## cubic calcium fluoride, defect pair of a substitutional O impurity at the F site and a F vacancy defect, in its lowest form at each charge
DD-r2SCAN results
remark: the supercell may bias an open shell's anisotropy; not checked against measurements
min. slope of formation energy vs. (001) biaxial tensile strain across orientational variants of the defect, q = +1, EF = VBM: -28 meV/%
largest (most positive) strain derivative of the formation energy among defect orientations, (001) biaxial tension, charge state +1, Fermi level at the valence band maximum: -25 meV/%
strain derivative of the defect formation energy for uniaxial stress along [110] (tensile strain positive), charge state +1, EF at the VBM, minimum over defect orientations: -15 meV/%
strain coefficient of the formation energy (tension positive) for uniaxial loading along [110] with free lateral relaxation, most positive over orientations, charge +1, Fermi level at EV: 2 meV/%

## monoclinic ZrO2 (space group P21/c), N on O's site next to Sc on Zr's site, in its lowest form at each charge
DD-r2SCAN results
remark: the supercell may bias an open shell's anisotropy; not checked against measurements
dΔE_f/dε for (001) in-plane biaxial strain (positive in tension), q = +1, εF = 0 at the VBM: -7 meV/%
formation energy change per unit tensile strain under [100] uniaxial stress, q = +1, EF at the valence band maximum: -27 meV/%

## β-Ga2O3 (space group C2/m), N on O's site next to Sn on Ga's site, in its lowest form at each charge
r²SCAN results
remark: the supercell may bias an open shell's anisotropy; not checked against measurements
dΔE_f/dε for (001) in-plane biaxial strain (positive in tension), q = +1, εF = 0 at the VBM: -168 meV/%
formation energy change per unit tensile strain under [100] uniaxial stress, q = +1, EF at the valence band maximum: -35 meV/%

## sapphire (alumina), defect pair of a substitutional C impurity at the Al site and a substitutional Y impurity at the Al site, in its lowest form at each charge
HSE results
remark: the supercell may bias an open shell's anisotropy; not checked against measurements
slope of the defect formation energy versus biaxial strain in the (001) plane (tensile positive) for charge state 0: -215 meV/%
lowest slope of formation energy vs. tensile strain among defect orientations, uniaxial stress along [100], charge 0: -115 meV/%
maximum ∂E_form/∂ε over orientations, uniaxial tension along [100] with lateral relaxation, charge state 0: -32 meV/%

## HZO (space group Pc, no. 7), defect pair of a substitutional Ta impurity at the Hf site and an O vacancy defect, an ordered alloy, in its lowest form at each charge
r²SCAN results
remark: the supercell may bias an open shell's anisotropy; not checked against measurements
slope of the defect formation energy versus biaxial strain in the (001) plane (tensile positive) for charge state 0: 48 meV/%
∂E_form/∂ε for [100] uniaxial loading with free lateral relaxation, tensile strain positive, charge 0: 21 meV/%

## monoclinic hafnium oxide, defect pair of a substitutional Ba impurity at the Hf site and a substitutional W impurity at the Hf site, in its lowest form at each charge
HSE results
remark: the supercell may bias an open shell's anisotropy; not checked against measurements
dΔE_f/dε for (001) in-plane biaxial strain (positive in tension), q = -2, εF = 0 at the VBM: -353 meV/%
formation energy change per unit tensile strain under [100] uniaxial stress, q = -2, EF at the valence band maximum: -183 meV/%

## cubic yttrium oxide (space group Ia-3, no. 206), defect pair of a substitutional Al impurity at the Y site and a substitutional N impurity at the O site, in its lowest form at each charge
r²SCAN results
remark: the supercell may bias an open shell's anisotropy; not checked against measurements
lowest (most negative or least positive) strain derivative of the formation energy among defect orientations, (001) biaxial tension, q = 0: 67 meV/%
maximum dE_f/dε over defect orientations for biaxial tensile strain in the (001) plane, charge state 0: 131 meV/%
lowest slope of formation energy vs. tensile strain among defect orientations, uniaxial stress along [110], charge 0: 14 meV/%
maximum ∂E_form/∂ε over orientations, uniaxial tension along [110] with lateral relaxation, charge state 0: 70 meV/%

## rutile germanium dioxide (space group P42/mnm, no. 136), substitutional Fe impurity at the Ge site, in its lowest form at each charge
HSE results
remark: the supercell may bias an open shell's anisotropy; not checked against measurements
dΔE_f/dε for (001) in-plane biaxial strain (positive in tension), q = +1, εF = 0 at the VBM: -1 meV/%
formation energy change per unit tensile strain under [100] uniaxial stress, q = +1, EF at the valence band maximum: 0 meV/%

## α-quartz silica, defect pair of a substitutional S impurity at the O site and F at an interstitial site, in its lowest form at each charge
DD-r2SCAN results
remark: the supercell may bias an open shell's anisotropy; not checked against measurements
slope of the defect formation energy versus biaxial strain in the (001) plane (tensile positive) for charge state 0: -204 meV/%
lowest slope of formation energy vs. tensile strain among defect orientations, uniaxial stress along [100], charge 0: -112 meV/%
maximum ∂E_form/∂ε over orientations, uniaxial tension along [100] with lateral relaxation, charge state 0: -43 meV/%

## zinc-blende CdTe (space group F-43m), Cl on Te's site, in its lowest form at each charge
HSE results
remark: not checked against measurements
dΔE_f/dε for (001) in-plane biaxial strain (positive in tension), q = +1, εF = 0 at the VBM: -1 meV/%
formation energy change per unit tensile strain under [110] uniaxial stress, q = +1, EF at the valence band maximum: 0 meV/%

## HfSiO4 (space group I41/amd), Fe on Hf's site, in its lowest form at each charge
r²SCAN results
remark: the spin is unsure; the supercell may bias an open shell's anisotropy; not checked against measurements
slope of the defect formation energy versus biaxial strain in the (001) plane (tensile positive) for charge state 0: 90 meV/%
lowest slope of formation energy vs. tensile strain among defect orientations, uniaxial stress along [100], charge 0: 43 meV/%
maximum ∂E_form/∂ε over orientations, uniaxial tension along [100] with lateral relaxation, charge state 0: 43 meV/%

## cassiterite (tin dioxide), substitutional Hg impurity at the Sn site, in its lowest form at each charge
HSE results
remark: the supercell may bias an open shell's anisotropy; not checked against measurements
dΔE_f/dε for (001) in-plane biaxial strain (positive in tension), q = -1, εF = 0 at the VBM: -71 meV/%
formation energy change per unit tensile strain under [100] uniaxial stress, q = -1, EF at the valence band maximum: -15 meV/%

## rhombohedral lanthanum aluminate, substitutional Fe impurity at the Al site, in its lowest form at each charge
r²SCAN results
remark: rough, as the host's stress is far from linear; the supercell may bias an open shell's anisotropy; not checked against measurements
dΔE_f/dε for (001) in-plane biaxial strain (positive in tension), q = -1, εF = 0 at the VBM: -252 meV/%
formation energy change per unit tensile strain under [100] uniaxial stress, q = -1, EF at the valence band maximum: -57 meV/%

## bixbyite indium oxide (space group Ia-3, no. 206), defect pair of a substitutional Mg impurity at the In site and a substitutional Mo impurity at the In site, in its lowest form at each charge
HSE results
remark: the supercell may bias an open shell's anisotropy; not checked against measurements
min. slope of formation energy vs. (001) biaxial tensile strain across orientational variants of the defect, q = +1, EF = VBM: 60 meV/%
largest (most positive) strain derivative of the formation energy among defect orientations, (001) biaxial tension, charge state +1, Fermi level at the valence band maximum: 103 meV/%
strain derivative of the defect formation energy for uniaxial stress along [110] (tensile strain positive), charge state +1, EF at the VBM, minimum over defect orientations: 8 meV/%
strain coefficient of the formation energy (tension positive) for uniaxial loading along [110] with free lateral relaxation, most positive over orientations, charge +1, Fermi level at EV: 38 meV/%

## zinc-blende GaAs (space group F-43m), Cu on Ga's site next to Si on As's site, in its lowest form at each charge
HSE results
remark: the pair may not be bound
dΔE_f/dε for (001) in-plane biaxial strain (positive in tension), q = -3, εF = 0 at the VBM: 6 meV/%
strain derivative of the defect formation energy for uniaxial stress along [110] (tensile strain positive), charge state -3, EF at the VBM, minimum over defect orientations: 2 meV/%
strain coefficient of the formation energy (tension positive) for uniaxial loading along [110] with free lateral relaxation, most positive over orientations, charge -3, Fermi level at EV: 4 meV/%

## A-lanthanum oxide, defect pair of a substitutional Ge impurity at the La site and an O self-interstitial, in its lowest form at each charge
r²SCAN results
remark: the supercell may bias an open shell's anisotropy; not checked against measurements
dΔE_f/dε for (001) in-plane biaxial strain (positive in tension), q = +2, εF = 0 at the VBM: 225 meV/%
strain derivative of the defect formation energy for uniaxial stress along [100] (tensile strain positive), charge state +2, EF at the VBM, minimum over defect orientations: -22 meV/%
strain coefficient of the formation energy (tension positive) for uniaxial loading along [100] with free lateral relaxation, most positive over orientations, charge +2, Fermi level at EV: 87 meV/%